First-principles data

According to DFT-r2SCAN, K3OBr [P4/mbm] has a ΔHf of -1.54 eV atom⁻¹.
At the DFT-r2SCAN level, YWN2 [Pnma] shows a ΔHf of -1.27 eV atom⁻¹.
At the PET-OMat-S (machine-learned potential) level, Zn3Se2Te [P63mc] shows a ΔHf of -0.61 eV atom⁻¹.
According to rev-vdW-DF2, NaH2I [P21/m] has a ΔHf of -0.74 eV atom⁻¹.